* Si(100)-2×1 fully covered by F-Si-Si-F dimers, one impact of a neutral 25 eV Cl atom, straight down the normal, aimed 1.31 Å off the Si atom sitting 2.5 Å below the top and 0.63 Å off the Si atom sitting 3.9 Å below the top, slab at 0 K, at the point of strongest force on the projectile: DFT (r2SCAN) (remark: not checked against measurements; one trajectory, not a mean) potential energy V (zero for the slab at rest with the projectile far away) 10.99 eV